{"compound": "(0001)-oriented AlN with three-quarters of a monolayer of fluorine atoms, referenced to the topmost aluminum layer", "system": "surface Al atom (bonded to 3 N, and to Cl of the adsorbate; 1.8 Å below the adsorbate-free surface's top heavy atom) beside intact adsorbed AlMe2Cl, surface concentration Γ = 1.00 nm⁻²", "method": "r2SCAN+rVV10", "remark": "the slab has an unscreened polarization field; at best metastable, as a reacted form is lower; a bond of the surface opens", "Al-N bond length (min) [Å]": 1.86, "maximum Al–N bond length [Å]": 1.88, "substrate–adsorbate bond distance d(Al–Cl) [Å]": 2.27}
{"compound": "hydroxylated rutile SnO2(110), with 4.7 terminal OH and 4.7 bridging OH per nm²", "system": "reaction O-H* + Sn(iPr)(NMe2)3 → O-Sn(iPr)(NMe2)2* + HNMe2 (first ligand exchange), 1.29 nm² cell", "method": "r2SCAN+rVV10", "remark": "not checked against measurements; sensitive to the slab's thickness", "adsorption energy prior to reaction, negative for binding [eV]": -1.17, "energy of the separated products relative to the separated reactants, at the best site found [eV]": -1.22}
{"compound": "AlNi", "space_group": "Pm-3m, cubic", "system": "[210] tensile deformation with full transverse and shear relaxation", "method": "r2SCAN", "volume change at 15% tensile strain [%]": 3.8, "volume change at 17.5% tensile strain [%]": 4.4, "volume change at 20% tensile strain [%]": 5.0, "volume change at 22.5% tensile strain [%]": 5.9, "volume change at 25% tensile strain [%]": 6.6, "volume change at 27.5% tensile strain [%]": 7.7}
{"compound": "beta-Ga2O3", "space_group": "C2/m", "system": "Fe on Ga's site next to S on O's site, charge +2, spin 5/2, on the O site with 3 Ga at a mean 1.91 Å and the Ga site with 6 O at a mean 2.00 Å, about C1 symmetry", "method": "PBEsol on HSE06 geometries", "total spin-up minus spin-down population of the Fe atoms [electrons]": 3.96, "total spin-up minus spin-down population of the Ga atoms [electrons]": 0.07, "total spin-up minus spin-down population of the O atoms [electrons]": 0.89, "total spin-up minus spin-down population of the S atoms [electrons]": 0.09}
{"compound": "bulk HfF4", "space_group": "C2/c", "system": "etch reaction HfF4(s) + en(g) → HfF4(en)(g) (en = ethylenediamine)", "method": "rev-vdW-DF2//r2SCAN+rVV10", "remark": "only r2SCAN+rVV10 has a lab check's verdict", "overall reaction energy per atom removed [eV]": 0.19}
{"compound": "AsGa", "system": "Mo substitutional on Ga (MoGa), lowest formation energy configuration for each q", "method": "HSE06", "remark": "the spin is unsure", "thermodynamic transition level ε(+1/0) relative to the valence band maximum at a hydrostatic volumetric strain of -1.5% [eV]": 0.789, "thermodynamic transition level ε(+1/0) relative to the valence band maximum at a hydrostatic volumetric strain of +1.5% [eV]": 0.818, "charge transition level ε(+1/0) relative to the VBM at -2% biaxial strain in the (001) plane, most favorable defect orientation [eV]": 0.673, "charge transition level ε(+1/0) relative to the VBM at +2% biaxial strain in the (001) plane, most favorable defect orientation [eV]": 0.670, "thermodynamic transition level (+1/0) relative to the valence band maximum, uniaxial stress along [110] giving -1% strain, energetically preferred orientation [eV]": 0.733, "thermodynamic transition level (+1/0) relative to the valence band maximum, uniaxial stress along [110] giving +1% strain, energetically preferred orientation [eV]": 0.772}
{"compound": "an O vacancy with added 2 H near the interface of SiO2 on Si(001) (model 2)", "system": "1.4 Å into the amorphous SiO2 from interface 1", "method": "HSE06", "remark": "one site in one model; shallow levels aren't counted", "stable charge state throughout the Si band gap [e]": 0.00}
{"compound": "Er(iPr-guan)3 crystal", "system": "molecular crystal, sp. gr. P-1, Z(primitive) = 2", "method": "rev-vdW-DF2", "remark": "this method missed its lab check on differences between like compounds", "zero-point contribution to ΔH_sub [kJ/mol]": -4.2}